Calculated properties

- MgO (Fm-3m), Ga on Mg's site next to N on O's site, charge -1, spin 1/2, about C4v symmetry, nucleus: Mg with 6 O at 1.97 to 2.12 Å, 4.46 Å from the atom with the most spin: PBEsol on HSE06 geometries (remark: this charge is never the stable one) ²⁵Mg quadrupolar coupling constant CQ -7.27 MHz, net unpaired spin inside the atomic Voronoi polyhedron 0.012 electrons
- Al at the W(001)/TiN(001) coincidence interface, A = 0.80 nm² per solute, coincidence lattice of 8:9 surface meshes, azimuthal rotation 45°, TiN strained by -0.2% and -0.2%: RPBE (remark: not checked against measurements; an idealized interface, with no sites tried inside the TiN) impurity segregation energy from substitutional solution in bulk tungsten, energetically most favourable site (negative if bound) -1.00 eV
- Si dangling bond (backed by one Ge, one O and one Si) near the interface of HfO₂/SiO₂ on Si₀.₅Ge₀.₅(001) strained to Si, 0.7 Å into the Si0.5Ge0.5 from interface 1, the upper (001) face of Si0.5Ge0.5 against SiO2, total charge 0, reaction: Si-H → H in one of that atom's back bonds: RPBE (remark: one path at one site in one model; the end is hardly a minimum; the same calculation in HSE06 missed its lab check) backward barrier 0.01 eV, energy of reaction (final minus initial state) 1.97 eV
- bulk CaO (Fm-3m), etch reaction CaO(s) + 2 CH3OH(g) → Ca(OCH3)2(g) + H2O(g): rev-vdW-DF2//r2SCAN+rVV10 (remark: only r2SCAN+rVV10 has a lab check's verdict) overall reaction energy, normalized per atom removed 2.52 eV
- MoC (P6̄m2, hexagonal), Ta impurity, chemical potentials bounded by the elemental phases or spontaneous vacancy formation, competing compounds not considered: r²SCAN (remark: not checked against measurements; this route is in doubt) equilibrium interstitial diffusion activation energy Q in the Mo-rich limit, measured from its lowest-energy site 12.65 eV, equilibrium interstitial diffusion activation energy Q in the C-rich limit, measured from its lowest-energy site 13.08 eV
- trisilylamine adsorbed on bare AlN(10-10), coverage 1.08 per nm², reacted: split into Si3NH7 (on N) and 2 × H (on Al), 2 Si-H bonds opened: rev-vdW-DF2//r2SCAN+rVV10 (remark: not checked against measurements; other products may be lower) reactive adsorption energy E_ads vs. gas-phase adsorbate (more negative = stronger binding) -4.92 eV
- Si₃H₈* dissociation into SiH₃SiHSiH₃* and H* on the Si-terminated (112) surface of tetragonal MoSi₂ with 6.5 preadsorbed Br atoms per nm², 1.24 nm² surface supercell: harmonic transition-state theory on r2SCAN+rVV10//rev-vdW-DF2 (remark: the same calculation in rev-vdW-DF2 missed its lab check on clean surfaces' barriers; the surface itself rearranges; the layer rearranges into a higher form than its reference, and a lower one may exist; the layer has a lower arrangement that the search missed) log₁₀(k_−1/s⁻¹), reverse step, per site with θ = 1 for each reacting adsorbate, T = 300 °C 1.8
- a Si dangling bond (backed by three N) near the interface of SiO2 on Si3N4, 2.0 Å into the amorphous Si3N4 from interface 1, total charge +1, reaction: Si-H → bare Si + H on a nearby anion: r²SCAN (remark: one path at one site in one model; not checked against measurements) backward barrier 0.47 eV
- cubic Y₂O₃ (Ia3̄, cubic), Co incorporated on the Y sublattice, charge +2, spin 3, on the Y site with 6 O at a mean 2.28 Å, about C1 symmetry, nucleus: O with 1 Co at 1.85 Å and 3 Y at 2.41 to 2.48 Å, 1.85 Å from the atom with the most spin: r2SCAN on HSE06 geometries (remark: a lower, rearranged state exists; in a test radical the isotropic part was over 25% off the all-electron value) isotropic ¹⁷O hyperfine constant A_iso -15.9 MHz, uniaxial hyperfine constant b of the oxygen-17 nucleus (A∥ = a + 2b) -2.58 MHz
- GeS₂ in non-crystalline form, one triplet O2 molecule, at one supercell's bottleneck, with a closest O–S contact of 2.84 Å and its centre 2.62 Å from the nearest atom of the empty host: rev-vdW-DF2 on r2SCAN+rVV10 geometries (remark: not checked against measurements; a learned potential made the glass; the search can miss sites where the gas takes an electron or reacts; the top is approximate, as no saddle converged) energy barrier for permeation from the gas phase to the highest saddle point on the most favourable path through the glass 0.28 eV, diffusion barrier (highest point on the lowest-barrier path through the glass, relative to the lowest-energy site) 0.50 eV
- suspended 5-cation-layer-thick membrane cut parallel to the (011) plane of polar orthorhombic HfO₂ (Pmn2_1), indexed on a 3.4 × 5.1 × 3.8 Å cell, with 2 × (O replaced by 2 F) on each face per 43 Å² cell, faces named by its polarization as cut: r2SCAN+rVV10 (remark: not checked against measurements; the film left that phase as it relaxed, and what it became depends on the search) slab excess energy over the bulk crystal and isolated HF and H₂O at 0 K, divided by the combined area of both faces -0.273 J/m^2, energy measured from bulk monoclinic (P21/c) and reservoirs of free HF and H₂O at 0 K 35.9 meV per cation, vacuum-level shift on going from the negatively to the positively polarised face 0.00 eV
- adlayer of EtCp on Rh(100), 1.82 nm² surface supercell: optB88-vdW//rev-vdW-DF2 (remark: not checked against measurements; a forced packing, past saturation; lies above a mixture of thinner and denser layers in rev-vdW-DF2) E_form per adsorbate (mean, 3.3 nm⁻², reference states CH₄(g), H₂(g)) 5.07 eV
- SiH₃SiHSiH₃ adsorbed on Ru/Si-terminated CsCl-type RuSi(110) precovered with 7.2 Cl per nm², 0.97 nm² surface supercell: r2SCAN+rVV10//rev-vdW-DF2 (remark: the same calculation in rev-vdW-DF2 missed its lab check on clean surfaces; the surface itself rearranges; the layer rearranges into a higher form than its reference, and a lower one may exist; an adsorbate has partly split; an adsorbed state may be short-lived; a bond is so stretched that an adsorbate may be little more than its pieces; the clean surface was searched harder than the layer) shift in adsorption energy vs. the clean surface (positive if weaker) 1.75 eV
- amorphous gallium zinc oxide with an atomic Ga:Zn ratio of 1:1, O atom (neighbours Ga at 1.83 Å (which has 4 O), Zn at 1.93 Å (4 O), Ga at 2.04 Å (5 O)), non-defective cell, melt-quench realization 7, spectrum broadened by 1 eV, photon energies calibrated using the experimental ZnO peak: r2SCAN with half a core hole (remark: not checked against measurements; a learned potential made the glass) X-ray absorption cross-section σ at O K-edge peak 1 of 3 1.06 Mb, peak absorption cross section at the oxygen K edge (2nd peak out of 3) 1.11 Mb, O K-edge XANES peak cross-section (peak 3 of 3) 0.79 Mb
- gas-phase protolysis Ti(N(CH3)2)3Cp + HCOOH → Ti(N(CH3)2)2(HCOO)Cp + HN(CH3)2: r2SCAN-D4//ωB97X-D3(BJ) (remark: the same calculation in ωB97M-V missed its lab check on activation energies; a lower saddle may exist) H(TS) − ΣH(isolated starting reactants) at 298 K for step 2 of 2 on the singlet path -56.4 kJ mol⁻¹
- the reaction Ni(EtCp)2* → Ni(EtCp)* + (EtCp)* on Al/Ni-terminated NiAl(110) precovered with 7.3 CH3 per nm², 1.64 nm² cell: r2SCAN+rVV10//rev-vdW-DF2 (remark: the same calculation in rev-vdW-DF2 missed its lab check on clean surfaces' barriers; the barrier may be too high, as the path starts above the reactants' lowest state; a lower path, on which other bonds change too, may exist) activation energy (Ea) relative to the adsorbed reactant state 2.67 eV, apparent activation energy relative to the gas-phase reactant 1.82 eV
- zinc-blende BN, Co incorporated on the B sublattice, net charge +1, electron spin 1/2, roughly Cs local symmetry: r2SCAN on HSE06 geometries combined contribution of all boron atoms to the net spin magnetisation 0.03 electrons, combined contribution of all cobalt atoms to the net spin magnetisation 0.72 electrons, combined contribution of all nitrogen atoms to the net spin magnetisation 0.25 electrons
- amorphous gallium zinc oxide with an atomic Ga:Zn ratio of 2:1, O atom (bonded to 3 Ga; 3.90 Å from the defect) at an O vacancy (charge +2; the missing O was bonded to 3 Ga; nearest metals Ga at 2.7 Å, Ga at 2.7 Å, Ga at 3.3 Å, Zn at 3.3 Å and Ga at 3.3 Å): r²SCAN (remark: not checked against measurements; a learned potential made the glass; without the cell's charged background, about 0.2 eV higher per unit of positive charge; with the core hole its sign may differ) initial-state O 1s core-level shift (CLS) from the mean O binding energy in the defect-free film 0.20 eV, ΔEB(O 1s, initial state) with respect to the same site in the defect-free cell -0.02 eV
- the gas-phase dissociative electron attachment e⁻ + NbF5(NCMe) → NbF5⁻ + MeCN, NCMe: acetonitrile: B2GP-PLYP-D3(BJ)//ωB97X-D3(BJ) (remark: not checked against measurements) 0 K thermochemical limit for the reaction -0.95 eV
- WCl₅/fluorinated w-ZnO(101̄0) (11.9 F nm⁻²), coverage 0.75 per nm², reacted: split into WOCl4 (with O from the surface, on Zn) and Cl (on Zn), 1 W-Cl bond opened: ωB97M-V//r2SCAN+rVV10 (remark: not checked against measurements; the surface is metastable, as it has a lower form; other products may be lower) reactive adsorption energy E_ads vs. gas-phase adsorbate (more negative = stronger binding) -2.53 eV
- gas-phase reaction Mo(N(CH₃)₂)4 + N₂H₄ → Mo(N(CH₃)₂)3(NH₂NH) + HN(CH₃)₂: PBE0-D3(BJ)//ωB97X-D3(BJ) (remark: the same calculation in ωB97M-V missed its lab check on transition metals' reaction enthalpies) enthalpy change of the reaction at 298 K 4.0 kJ mol⁻¹
- BiSbTe₃ (P2/m, monoclinic), Sc incorporated on the Sb sublattice, alloy with an ordered atomic arrangement: r2SCAN+rVV10 r_min(Sc–Te), charge state q = 0 2.97 Å, Sc dopant offset from the lattice site at q = 0 0.17 Å
- homogeneous gas-phase protolytic reaction between WOCl₂I₂ and HI producing WOClI₃ and HCl: CCSD(T)//ωB97X-D3(BJ) (remark: the same calculation in ωB97M-V missed its lab check on transition metals' reaction enthalpies) enthalpy change of the reaction at 298 K 1.8 kJ mol⁻¹
- a-InGaZnO (In:Ga:Zn = 1:1:4), Zn atom (bonded to 4 O; 2.85 Å from the defect) at an O vacancy (charge 0; the missing O was bonded to 1 In and 2 Zn; nearest metals Zn at 1.6 Å, Zn at 1.7 Å, In at 1.8 Å, Zn at 2.8 Å and In at 3.0 Å): r²SCAN (remark: not checked against measurements; a learned potential made the glass; with the core hole its sign may differ) initial-state Zn 1s core-level shift (CLS) from the mean Zn binding energy in the defect-free film -0.30 eV, ΔEB(Zn 1s, initial state) with respect to the same site in the defect-free cell -0.33 eV
- Al₂O₃ on In₀.₅Ga₀.₅As(001) with cation termination, Al atom (bonded to 4 O at 1.71 to 1.80 Å; 1.8 Å from the defect's centre; 1.8 Å into the amorphous Al2O3 from the interface) at an O vacancy (charge 0; at the interface) in a stack: PBEsol ΔSCF on HSE06 geometries (remark: atoms' shifts narrowly missed their lab check; one small model of the interface; the alloy is an ordered stand-in; includes a wider rearrangement of the stack; its carriers may lie in a trap of the stack's own; atoms move off their sites; the frozen core made Al's shifts 12% off in test molecules) Al 2p core-level shift with respect to the mean binding energy in the interior of a-Al₂O₃ without the defect -0.11 eV, Al 2p ΔBE (initial-state part, ref. mean BE inside a-Al₂O₃ without the defect) 0.07 eV, core-hole relaxation contribution to the Al 2p chemical shift vs. the defect-free a-Al₂O₃ interior average -0.18 eV
- [Ti(C₆H₄O₂)(H₂O)₄]⁺(aq), octahedral, doublet, ligand bound by 2 phenolic O; ligand, in any protonation state: catecholate: ωB97M-V/SMD//B3LYP-D4 with no outer waters lowest Wiberg bond order from Ti to the ligand's phenolic O 0.65, highest Wiberg bond order from Ti to the ligand's phenolic O 0.66, minimum Ti–water Wiberg bond order 0.31, largest Wiberg index between titanium and any aqua ligand 0.35
- Al(N(CH3)2)3 adsorbed on Al/Cu-terminated η2-CuAl(001) (axes b < c < a): rev-vdW-DF2 closest Al(ads)–Cu(surf) contact 2.42 Å, shortest Al(adsorbate)–Al(surface) bond length 2.80 Å, closest N(ads)–Al(surf) contact 2.01 Å, largest Al-N bond length inside the adsorbate 2.01 Å, largest C-N bond length inside the adsorbate 1.48 Å
- OsAl (Pm3̄m, cubic), vanadium diffusion via vacancies, solute V substituted for Os plus an Os vacancy as the starting pair, whose minimum-energy configuration has V on the Al site, rich conditions bounded by the pure elements or by vacancies forming spontaneously, ignoring competing phases: r²SCAN (remark: this method missed its lab check; an upper bound; diffusion in real samples may be far faster) Q with thermal equilibrium vacancies (Os-rich limit) 3.69 eV, Q with thermal equilibrium vacancies (Al-rich limit) 2.80 eV
- gas-phase dissociative electron attachment e⁻ + AsMe2(NEt2) → AsMe(NEt2)⁻ + CH3: CCSD(T)//ωB97X-D3(BJ) (remark: not checked against measurements) 0 K thermochemical limit for the reaction 1.81 eV
- dissociation of adsorbed SiH₃CH₃ into adsorbed CH₃ and SiH₃ on Si-terminated Mo₃Si(110) with 7.4 preadsorbed Br atoms per nm², 1.35 nm² surface supercell: rev-vdW-DF2 (remark: this method missed its lab check on clean surfaces' barriers; the layer rearranges into a higher form than its reference, and a lower one may exist; an adsorbed state may be short-lived) ETS − E(separately adsorbed products) 0.09 eV
- alpha-quartz GeO₂ (P3₁21, trigonal), P incorporated on the Ge sublattice, charge +1, C2 symmetry, local vibrational mode: the 3rd highest of 9: r²SCAN (remark: its lab check passed, but had no case like this) ν_harm 1073 cm-1
- an extra Cl atom in amorphous W36Si14N50, in one cell, at the most stable site, with nearby atoms W 2.51, N 2.67, N 2.69, W 2.72, N 2.82 Å away, without zero-point energy: RPBE on rescaled r2SCAN geometries (remark: not checked against measurements; a cell of the glass isn't fully settled; a learned potential made the glass) energy change per atom on dissolving from Cl₂ gas into the most stable site -0.38 eV